Computed values

a fit to the RPA's screening (on r²SCAN's bands) predicts that GeAsS (space group C2/m) has an inverse screening radius of 1.20 Å⁻¹.
a fit to the RPA's screening (on r²SCAN's bands) gives BaHgSiTe4 (space group I-4) an inverse screening radius of 1.15 Å⁻¹.
a fit to the RPA's screening (on r²SCAN's bands) gives InSbS2 (space group Pc) an inverse screening radius of 1.16 Å⁻¹.
a fit to the RPA's screening (on r²SCAN's bands) gives In4As2Se3 (space group Imm2) an inverse screening radius of 1.14 Å⁻¹.
a fit to the RPA's screening (on r²SCAN's bands) predicts that K3AgCl4 (space group R3m) has an inverse screening radius of 1.27 Å⁻¹.
a fit to the RPA's screening (on r²SCAN's bands) gives rhombohedral LaGaO3 (space group R-3c) an inverse screening radius of 1.50 Å⁻¹.
a fit to the RPA's screening (on r²SCAN's bands) predicts that tellurium pentoxide (space group P2_1) has an inverse screening radius of 1.33 Å⁻¹.
a fit to the RPA's screening (on r²SCAN's bands) gives LiSmS2 (space group R-3m) an inverse screening radius of 1.24 Å⁻¹.
a fit to the RPA's screening (on r²SCAN's bands) gives cesium hexabromobismuthate(III) (space group P4_2/m) an inverse screening radius of 1.16 Å⁻¹.
a fit to the RPA's screening (on r²SCAN's bands) predicts that NaIn2GaF6 (space group Fm-3m) has an inverse screening radius of 1.29 Å⁻¹.
a fit to the RPA's screening (on r²SCAN's bands) gives GeBrF (space group P2_1/c) an inverse screening radius of 1.20 Å⁻¹.
a fit to the RPA's screening (on r²SCAN's bands) predicts that BiAlTeO6 (space group P-31c) has an inverse screening radius of 1.37 Å⁻¹.